{"compound": "gas-phase ligand exchange Ru(acac)2(CO)2 + Al(CH3)3 → Ru(acac)(CH3)(CO)2 + Al(acac)(CH3)2", "system": "acac: acetylacetonate", "method": "ωB97X-D3(BJ)", "Ru-O distance (reacting bond in the first reactant) [Å]": 2.05, "Ru-O Mayer bond order (reacting bond in the first reactant)": 0.96, "Hirshfeld charge on the Ru in the first reactant [e]": 0.45, "Al-C distance (reacting bond in the second reactant) [Å]": 1.96, "Al-C Mayer bond order (reacting bond in the second reactant)": 1.05, "Hirshfeld charge on the Al in the second reactant [e]": 0.59}